PBEsol gives Mg2Hg3Te5 (#44) an electron band mass of 0.04 m₀.